DFT results

ωB97M(2)//PBE0-D3(BJ) gives the gas-phase reaction MgCp(OiPr) → MgCp + OiPr (remark: not checked against measurements) a ΔH_diss(298 K) of the bond of 391.8 kJ/mol.
ωB97M(2)//PBE0-D3(BJ) gives the gas-phase reaction Si(NMe2)(OH)3 → Si(NMe2)(OH)2 + OH (remark: not checked against measurements) a ΔH_diss(298 K) of the bond of 565.7 kJ/mol.
PBE0-D3(BJ) gives the gas-phase reaction Ir(hfac)(chd) → Ir(chd) + hfac (chd: 1,3-cyclohexadiene, hfac: hexafluoroacetylacetonato) (remark: not checked against measurements) a ΔH_diss(298 K) of the bond of 527.6 kJ/mol and an entropy of reaction at 298 K and 1 bar of 229 J/(mol K).
ωB97M(2)//PBE0-D3(BJ) gives the gas-phase reaction B(NMe2)2(OH) → B(NMe2)2 + OH (remark: not checked against measurements) a ΔH_diss(298 K) of the bond of 590.6 kJ/mol.
ωB97M-V//PBE0-D3(BJ) gives the gas-phase reaction Ru(CO)3(tBu-dad) → Ru(CO)3 + tBu-dad (tBu-dad: 1,4-di-tert-butyl-1,4-diazabutadiene) (remark: not checked against measurements; unsure, as CCSD(T) disagrees) a ΔH_diss(298 K) of the bond of 237.7 kJ/mol, a ΔG_rxn at 298 K and 1 bar of 170 kJ/mol, a ΔG_rxn at 500 K and 1 bar of 124 kJ/mol and a ΔG_rxn at 700 K and 1 bar of 79 kJ/mol.
ωB97M(2)//PBE0-D3(BJ) predicts that the gas-phase reaction Sb(CF3)Cl2 → SbCl2 + CF3 has a ΔH_diss(298 K) of the bond of 223.8 kJ/mol.
CCSD(T)//PBE0-D3(BJ) predicts that the gas-phase reaction GaMe3(NH2Me) → GaMe3 + MeNH2 has a ΔH_diss(298 K) of the bond of 82.3 kJ/mol.
r2SCAN-D4//PBE0-D3(BJ) gives the gas-phase reaction NbOF3 → NbOF2 + F (remark: not checked against measurements) a ΔH_diss(298 K) of the bond of 612.4 kJ/mol.
ωB97M(2)//PBE0-D3(BJ) gives the gas-phase reaction Si(CF3)(NMe2)3 → Si(CF3)(NMe2)2 + NMe2 (remark: not checked against measurements) a ΔH_diss(298 K) of the bond of 419.7 kJ/mol.
r2SCAN-D4//PBE0-D3(BJ) gives the gas-phase reaction Y(acac)3 → Y(acac)2 + acac (acac: acetylacetonato) (remark: not checked against measurements; the functionals disagree widely) a ΔH_diss(298 K) of the bond of 465.2 kJ/mol.
CCSD(T)//PBE0-D3(BJ) predicts that the gas-phase reaction Hf(NMe2)4 → Hf(NMe2)3 + NMe2 (remark: not checked against measurements) has a ΔH_diss(298 K) of the bond of 396.3 kJ/mol.
CCSD(T)//PBE0-D3(BJ) gives the gas-phase reaction AuMe3(NH3) → AuMe3 + NH3 a ΔH_diss(298 K) of the bond of 109.9 kJ/mol.